PET-OMat-S (machine-learned potential) predicts that monoclinic NiPt$_3$Al [Cm] has a volume per atom of 14.4 Å³ per atom. hybrid DFT (HSE06) predicts that orthorhombic dicopper tin trisulfide [Imm2] ((001) in-plane biaxial strain of -1%) (remark: doubtful) has a theoretical lowest direct bandgap of 0.620 eV. SOGGA gives orthorhombic CdHg$_4$Se$_3$Te$_2$ [Imm2] ((001) in-plane biaxial strain of +1.6%) a wavenumber of the lowest-lying optical phonon at the Brillouin zone centre (negative if imaginary) of 17.79 1/cm. hybrid DFT (HSE06) predicts that rhombohedral SnGeSSe [R3m] (1.5 GPa) has a theoretical lowest direct bandgap of 0.399 eV. hybrid DFT (HSE06) gives monoclinic Sc$_4$HfTiIr$_6$ [C2/m] an electronic density of states near the Fermi level (within about 0.4 eV) of 0.263 states/eV per atom and a ΔH$_{mix}$ relative to Sc$_2$HfIr$_3$ (Cmmm) and Sc$_2$TiIr$_3$ (Cmmm) of 5.238 meV atom⁻¹. HSEsol+SOC predicts that 2H-tantalum disulphide has a theoretical band gap E$_g$ of 0.00 eV. vdW-DF2 gives trigonal BaAg$_2$Se$_2$ [P-3m1] a theoretical lowest direct bandgap of 0.461 eV. PET-OMAD-S (machine-learned potential) predicts that monoclinic BaCa$_3$Zn$_4$Ge$_4$ [C2/m] (uniaxially strained by -1.6% along [001]) (remark: without LO-TO splitting) has an ω$_{max}$(Γ) of 243 1/cm.